Computed values

rev-vdW-DF2 gives the TaI5 adsorption complex on clean Cu(111) (1.14 intact molecules per nm²) a d_min(Ta_ads-Cu_surf) of 2.56 Å.